Computed values

Task: estimate the ωB97M-V/SMD//B3LYP-D4 with no outer waters result for [AlF(H$_{2}$O)$_{5}$]2+ (solvent: water) (octahedral, S = 0).
Answer: bond order between aluminum and fluorine from Wiberg analysis 0.51, smallest Al–O(water) Wiberg bond index (WBI) 0.35 and largest Wiberg index between aluminum and any aqua ligand 0.36